{"compound": "La5Ge3", "space_group": "P63/mcm, hexagonal", "method": "PBEsol", "crystallographic density D_x [g/cc]": 6.50, "decomposition energy (negative if stable) [meV/atom]": 44, "density of states at the Fermi energy [per eV per atom]": 1.36}
{"compound": "Nb4O5", "space_group": "P42/nmc, tetragonal", "method": "HSE06", "theoretical minimum vertical gap between the valence and conduction bands [eV]": 0.90}
{"compound": "CaFe2O4-type La2BaO4", "method": "G0W0@r2SCAN (with r2SCAN's spin-orbit coupling added)", "theoretical G0W0+SOC direct band gap [eV]": 5.06, "theoretical offset of the smallest direct gap above the band gap in G0W0 with SOC [eV]": 0.07}
{"compound": "LaSc3Te6", "space_group": "P21/m", "method": "r2SCAN+rVV10", "shear modulus μ [GPa]": 26, "modulus of elasticity in tension [GPa]": 68}